{"compound": "HfSn₃S₈", "system": "two-dimensional (2D) nanosheet, biaxial in-plane strain ε = -1%", "method": "DFT (r2SCAN)", "electron affinity [eV]": 5.71}
{"compound": "PbSe (lead selenide)", "system": "two-dimensional (2D) nanosheet", "method": "LAK", "electron affinity [eV]": 2.64}
{"compound": "SnO", "system": "sheet, +3% uniaxial strain along a shortest lattice vector", "method": "MS2", "electron affinity [eV]": 2.58}
{"compound": "As₆SSe₄Te₄", "system": "two-dimensional (2D) nanosheet", "method": "DFT (PBEsol)", "remark": "doubtful", "electron affinity [eV]": 4.43}